Simulation summary

At the DFT-r2SCAN level, α-ZrSi in Pnma, #62 shows an average linear thermal expansion coefficient at 100 K of 3.5 ppm/K, an average linear thermal expansion coefficient at 200 K of 6.4 ppm/K, an average linear thermal expansion coefficient at room temperature of 7.5 ppm/K, an average linear thermal expansion coefficient at 400 K of 7.9 ppm/K, an average linear thermal expansion coefficient at 500 K of 8.2 ppm/K and an average linear thermal expansion coefficient at 700 K of 8.4 ppm/K. Experimentally, ZrSi (phase not stated) has a linear thermal expansion coefficient of 8.3 10⁻⁶/K.
At the DFT-r2SCAN level, anti-CdI2-type Ti<sub>2</sub>O shows an average linear thermal expansion coefficient at 1000 K of 9.5 ppm/K and an average linear thermal expansion coefficient at 1300 K of 9.7 ppm/K.